Simulation summary

1. Sc2CaHfO6 (R3): DFT (PBEsol) (remark: doubtful: it includes the strain energy of another functional's geometry) enthalpy of formation -3.53 eV/atom